Compound & Symmetry & Theory & Bulk modulus K [GPa] \\
\hline
Ga5AlPAs5 & P3m1 & SevenNet-0 (machine-learned potential) & 63 \\
nickel indium sulfide (NiIn2S4) & Fd-3m & DFT (PBEsol) & 68 \\